When AlFe7 in I4/mmm (biaxially strained by +3.6% in the (001) plane, cell otherwise fixed) is calculated with MEAM (force field), the strain-induced change in total energy is 30.73 meV per atom and the mean biaxial stress (tension positive) is 10.56 GPa. When O2Sn in I4/m (shear strain of +3.38% between the [100] and [001] directions) is calculated with DFT-r2SCAN, the strain-induced change in total energy is 3.460 meV per atom and the shearing stress is 2.147 GPa.